Y–Ce co-doped polar o-phase Hf₀.₅Zr₀.₅O₂ (Pca2_1) with Y on 12.5% and Ce on 6.25% of cation sites, compensated by vacancies on 3.12% of O sites, fully relaxed Hf₁₃Zr₁₃Y₄Ce₂O₆₂ supercell, one special quasi-random structure
functional: r²SCAN+rVV10
remark: not checked against measurements; the polar phase is strongly distorted; a more distorted form of the stress-free polar phase is lower
B_VRH: 213 GPa
polycrystalline shear modulus in the Hill approximation: 90 GPa

(0001) surface of fluorinated α-Al₂O₃, 15.3 F atoms/nm², reaction Al* + 3 F* + 3 H2(g) → Al vacancy + AlH3(g) + 3 HF(g) at a top Al atom (originally bonded to 3 O and 3 F), in-plane supercell area: 1.37 nm2
functional: ωB97M-V//r²SCAN+rVV10
remark: r2SCAN+rVV10 missed its lab check on which materials etch
net reaction energy per atom removed: 9.72 eV

elementary step *Al(N(CH₃)₂)2F → *Al(N(CH₃)₂)2 + *F over the Al-terminated Al₃Ti (110) facet
functional: harmonic transition-state theory on optB88-vdW//rev-vdW-DF2
remark: the same calculation in rev-vdW-DF2 missed its lab check on barriers
log10 k_f(200 °C) in s⁻¹: 6.9
log10 k_f(300 °C) in s⁻¹: 8.1
log10 k_f(400 °C) in s⁻¹: 8.9
log10 k_b (s⁻¹ per site, unit coverages) at 300 °C: 11.6
reactive sticking coefficient at 300 °C (log10): 0.0

loss of one F atom from adsorbed SiH₃F to the Mo(111) surface, leaving SiH₃* and F*
functional: RPBE//rev-vdW-DF2
remark: not checked against measurements
ΔE_r (each adsorbed species calculated separately): -1.50 eV

amorphous SiO2 of ordinary density, built by bond switching, one CH4 molecule, at one cell's lowest site, centred 2.83 Å from the nearest atom of the undisturbed glass, closest contact H to O 2.39 Å
functional: PBE0-D3(BJ) on r²SCAN+rVV10 geometries
remark: not checked against measurements; the glass is a bond-switching model
binding energy of the dissolved species in the host (free gas as zero, negative if bound): -0.20 eV

B-doped Ge (Fd-3m, 6.8×10²⁰ cm⁻³, 1.56 at.% substitutional B), periodically repeated neutral dopants, lattice constants fixed at the undoped r2SCAN values, no SOC, L-point conduction band edge
functional: HSE06 on r²SCAN geometries
remark: not checked against measurements
ratio of doped to pristine band group velocity at the Fermi level, with supercell folding corrected for: 1
unfolded spectral weight at the Fermi wave vector k_F: 99 %
relative B weight in the band's Fermi-surface states: 1.1 %
fraction of the band on the replaced host atom prior to doping, at the Fermi surface: 1.6 %

perovskite KTaO3, (001) film at +1% biaxial strain, space group Amm2, pseudocubic axes a ≤ b
functional: LDA
remark: not checked against measurements
average a-axis polar displacement of tantalum atoms: 0.037 angstrom
b component of the average Ta polar displacement: 0.037 angstrom
mean Ta polar displacement along the c axis: 0.000 angstrom

gas-phase dissociative attachment (e + TiF₂(OH)₂ → OH⁻ + TiF₂(OH))
functional: CCSD(T)//ωB97X-D3(BJ)
remark: not checked against measurements
thermodynamic threshold energy at 0 K: 2.83 eV

polar dissociation of an isolated MnCl₃ molecule to MnCl₂⁺ and Cl⁻ by electron impact
functional: CCSD(T)//ωB97X-D3(BJ)
remark: not checked against measurements; spin-contaminated
thermodynamic threshold energy at 0 K: 8.85 eV

fluorite-type NbH₂ in Fm-3m, no. 225, r2SCAN-optimized geometry
functional: r²SCAN with spin–orbit coupling
Sharvin conductance per unit area through the (001) plane: 0.940 ×10¹⁵ S/m²
Sharvin conductance per unit area through the (110) plane: 0.909 ×10¹⁵ S/m²
Sharvin conductance per unit area through the (111) plane: 0.898 ×10¹⁵ S/m²

AlN:Nd (8.33 cat%), layered hexagonal structure with the layers fixed flat, fully relaxed Al₄₄Nd₄N₄₈ supercell, one special quasi-random structure
functional: r²SCAN+rVV10
remark: not checked against measurements
energy relative to the wurtzite phase: 260.5 meV per formula unit

a (110) superlattice of rutile TiO2 and SnO2, 2 and 1 cation planes in turn, stress-free, space group P2/m, the ideal rutile cell's axes a ≤ b
functional: LDA
remark: the same calculation in r2SCAN+rVV10 missed its lab check; the rutile cell can't hold a distortion that may lower it; undoped rutile TiO2 comes out much too soft
soft-mode frequency ω_s in the a direction: 202 cm⁻¹
b-axis soft-mode frequency: 202 cm⁻¹
soft-mode frequency along the c axis: 43 cm⁻¹
soft-mode share of the a-axis lattice permittivity: 0.35
relative contribution of the soft mode to the lattice dielectric constant along b: 0.42
proportion of the ionic dielectric response along c arising from the soft phonon: 0.83